r²SCAN+U predicts that Ag2GaCrO4 (P2/m) has a maximum local magnetic moment of 2.45 Bohr magnetons, a net magnetization of 0.00 T and a FM stabilisation energy against the most favourable competing order of -4 meV per magnetic atom. r2SCAN meta-GGA gives hexagonal Sc2MgN (P63/mmc, no. 194) a maximum local magnetic moment of 0.18 Bohr magnetons, a net magnetization of 0.00 T, an unsigned degree of spin polarisation at E_F of 0.00 % and a FM stabilisation energy against the most favourable competing order of -5 meV per magnetic atom. r2SCAN meta-GGA predicts that Ce11O20 (P-1) (remark: the magnetic order is undecided) has a maximum local magnetic moment of 0.50 Bohr magnetons, a net magnetization of 0.10 T and a FM stabilisation energy against the most favourable competing order of 3 meV per magnetic atom. r²SCAN+rVV10 gives Fe5Sn (P-3m1) a maximum local magnetic moment of 2.85 Bohr magnetons, a net magnetization of 1.94 T, an unsigned degree of spin polarisation at E_F of 36 % and a FM stabilisation energy against the most favourable competing order of 72 meV per magnetic atom. r2SCAN meta-GGA gives monoclinic Co7Pt3 (C2/m, no. 12) a maximum local magnetic moment of 2.15 Bohr magnetons, a net magnetization of 1.41 T, an unsigned degree of spin polarisation at E_F of 65 % and a FM stabilisation energy against the most favourable competing order of 75 meV per magnetic atom. r2SCAN meta-GGA gives monoclinic Fe3CoGa (Cm, no. 8) a maximum local magnetic moment of 2.92 Bohr magnetons, a net magnetization of 1.86 T, an unsigned degree of spin polarisation at E_F of 26 % and a FM stabilisation energy against the most favourable competing order of 57 meV per magnetic atom. r²SCAN+U predicts that tetragonal ferric antimonate (I41md, no. 109) has a maximum local magnetic moment of 4.00 Bohr magnetons, a net magnetization of 0.00 T and a FM stabilisation energy against the most favourable competing order of -102 meV per magnetic atom. r2SCAN meta-GGA gives Heusler Rh2MnGe (Fm-3m) a maximum local magnetic moment of 3.87 Bohr magnetons, a net magnetization of 1.06 T, an unsigned degree of spin polarisation at E_F of 83 % and a FM stabilisation energy against the most favourable competing order of 144 meV per magnetic atom. When Rh2MnGe (Fm-3m) is measured, the saturation moment per atom is 1.16 μB (L2_1 Heusler). r2SCAN meta-GGA gives UNi2Sn2 (I4/mmm) a maximum local magnetic moment of 2.69 Bohr magnetons, a net magnetization of 0.00 T, an unsigned degree of spin polarisation at E_F of 0.00 % and a FM stabilisation energy against the most favourable competing order of -207 meV per magnetic atom. r2SCAN meta-GGA predicts that orthorhombic MnPd2Cu5 (Pbam, no. 55) has a maximum local magnetic moment of 4.03 Bohr magnetons, a net magnetization of 0.00 T, an unsigned degree of spin polarisation at E_F of 0.00 % and a FM stabilisation energy against the most favourable competing order of -37 meV per magnetic atom. r²SCAN+U predicts that monoclinic CaVO2 (C2/m, no. 12) (remark: the magnetic order is undecided) has a maximum local magnetic moment of 2.22 Bohr magnetons, a net magnetization of 0.00 T and a FM stabilisation energy against the most favourable competing order of -119 meV per magnetic atom. r2SCAN meta-GGA gives monoclinic Fe4GeAs3 (Pm, no. 6) a maximum local magnetic moment of 2.16 Bohr magnetons, a net magnetization of 0.00 T, an unsigned degree of spin polarisation at E_F of 0.00 % and a FM stabilisation energy against the most favourable competing order of -68 meV per magnetic atom. r2SCAN meta-GGA gives cubic trimanganese silicide (Pm-3n, no. 223) (remark: the magnetic order is undecided) a maximum local magnetic moment of 2.92 Bohr magnetons, a net magnetization of 0.00 T, an unsigned degree of spin polarisation at E_F of 0.00 % and a FM stabilisation energy against the most favourable competing order of -180 meV per magnetic atom. When Mn3Si (DO3, Fm-3m) is measured, the ordered moment is 1.7 μB (for Mn, B site, neutron diffraction). HSE06 hybrid DFT gives tetragonal VMo2O6 (P42/mnm, no. 136) a maximum local magnetic moment of 1.44 Bohr magnetons, a net magnetization of 0.00 T and a FM stabilisation energy against the most favourable competing order of -11 meV per magnetic atom. r2SCAN meta-GGA gives tetragonal V6AlSn (P4/mmm, no. 123) (remark: the magnetic order is undecided) a maximum local magnetic moment of 1.87 Bohr magnetons, a net magnetization of 0.07 T and an unsigned degree of spin polarisation at E_F of 30 %. r²SCAN+U predicts that Mn2GeO4 (Fd-3m) has a maximum local magnetic moment of 4.22 Bohr magnetons, a net magnetization of 0.00 T and a FM stabilisation energy against the most favourable competing order of -56 meV per magnetic atom.